{"compound": "V₃Li₅Te₇O₃₀", "space_group": "No. 1", "method": "r²SCAN+U", "calculated minimum direct energy gap [eV]": 0.83}